DFT results

Crystal & Space group & System & Method & Remark & Total magnetic moment per atom [μB per atom] \\
\hline
orthorhombic ZnNi$_{4}$O$_{5}$(0 0 1) slab & No. 71 & 14.6 Å film & r2SCAN meta-GGA & not the ground state & 0.80 \\